When LuI2Br (C2/m) is calculated with r²SCAN+rVV10, the formation energy is -1.70 eV/atom.

We ran r2SCAN on PtNiY2Ca4 (Amm2) and found that its formation energy is -0.33 eV/atom.

We ran r²SCAN+rVV10 on WCaBa2O6 (I4/m) and found that its formation energy is -3.14 eV/atom.

We ran optB86b-vdW on ThLuO3I (P4/nmm) and found that its formation energy is -3.40 eV/atom.

We ran r²SCAN+rVV10 on Pb6Bi (R-3m) and found that its formation energy is 0.03 eV/atom.

We ran r2SCAN on MgBaPF (P4/nmm) and found that its formation energy is -2.31 eV/atom.

We ran r2SCAN on W3VKO12 (R3) and found that its formation energy is -2.36 eV/atom.

We ran r²SCAN+rVV10 on ScLa2Si2 (P4/mbm) and found that its formation energy is -0.76 eV/atom.

When Sr2BN5 (C2/m) is calculated with HSE06, the formation energy is -0.67 eV/atom.

When Ga3Zn2Li2P5 (I-4m2) is calculated with r²SCAN+rVV10, the formation energy is -0.51 eV/atom.

We ran r2SCAN on GaBaGeH (P3m1) and found that its formation energy is -0.62 eV/atom.

When K2PtP2 (Cmcm) is calculated with r²SCAN+rVV10, the formation energy is -0.63 eV/atom.

When InAuCe (F-43m) is calculated with r2SCAN, the formation energy is -0.69 eV/atom.

We ran r2SCAN on LiSbO3 (C2/m) and found that its formation energy is -1.84 eV/atom.

When K2NbO3(OH) (Cm) is calculated with PBE0, the formation energy is -2.15 eV/atom.

We ran r2SCAN on Mn2Ir4P (I4/mmm) and found that its formation energy is -0.39 eV/atom.

We ran r2SCAN on BH (Fmmm) and found that its formation energy is 0.16 eV/atom.

When GaCl (Cmcm) is calculated with r²SCAN+D4, the formation energy is -0.77 eV/atom.

We ran r2SCAN on cerussite (PbCO3) (Pnma) and found that its formation energy is -1.49 eV/atom. As measured, it has a formation enthalpy of -700 kJ/mol (cerussite, 298 K).

We ran r2SCAN on Ga5In (I-4m2) and found that its formation energy is 0.11 eV/atom.

When K4SbTe7 (P-4m2) is calculated with r²SCAN+rVV10, the formation energy is -0.62 eV/atom.

When AuBaTeF (Cmme) is calculated with r²SCAN+rVV10, the formation energy is -2.13 eV/atom.

When Au2Sr3 (R-3) is calculated with PBEsol, the formation energy is -0.63 eV/atom.

When TaRbOCl4 (P4) is calculated with PBEsol, the formation energy is -1.91 eV/atom.

When SnPtLi2 (F-43m) is calculated with PBE, the formation energy is -0.65 eV/atom.

We ran HSE06+D3 on AlPS4 (P222) and found that its formation energy is -0.64 eV/atom.

When MoSc2C2N (P6_3/mmc) is calculated with PBEsol, the formation energy is -0.99 eV/atom.

When TiBaSiO5 (Cc) is calculated with r2SCAN, the formation energy is -3.23 eV/atom.

We ran r2SCAN on NaBiC2O6 (R-3) and found that its formation energy is -1.59 eV/atom.

When TiMgK2S4 (P2) is calculated with r2SCAN, the formation energy is -1.54 eV/atom.

When NaKPO3F (P2_1/m) is calculated with r2SCAN, the formation energy is -2.55 eV/atom.

We ran PBEsol on OsYH3 (Cmcm) and found that its formation energy is -0.46 eV/atom.